Formula & Symmetry & Functional & Mean distance d_avg of the 2 nearest atoms from the Na site [Å] \\
\hline
monoclinic Na₂PbO₂ & C2/c & DFT (PBE) & 2.265 \\